According to rev-vdW-DF2, O elimination from cyclo[CH(O)CH2CH2CHCHCH2CH2CH]* on Ir(111) to give cod* + O* (cod: 1,5-cyclooctadiene) has a r(O···C) of the scissile bond in the transition structure of 2.03 Å, a ν‡ (magnitude of the imaginary frequency, fixed slab) of 401 cm-1, a total net Bader charge of the adsorbed species in the TS geometry of -0.68 e and a zero-point vibrational energy correction to the forward reaction barrier of 0.03 eV.
According to rev-vdW-DF2, the reaction HCOOH* → CHOH* + O* on Ru(0001) has a r(O···C) of the scissile bond in the transition structure of 1.77 Å, a ν‡ (magnitude of the imaginary frequency, fixed slab) of 294 cm-1, a total net Bader charge of the adsorbed species in the TS geometry of -0.64 e and a zero-point vibrational energy correction to the forward reaction barrier of -0.04 eV.